Calculated properties

At the rev-vdW-DF2 level, CH2C(C)N* → CH2CC* + N* on the Si-terminated (10-11) surface of hexagonal MoSi2 shows a C–N distance in the transition state, breaking bond of 2.12 angstrom, a ν_imag of the transition state (magnitude, slab frozen) of 302 1/cm, a net atomic Bader charges summed over the adsorbate in the transition state of -3.17 e and a zero-point energy correction to the forward activation energy of -0.08 eV.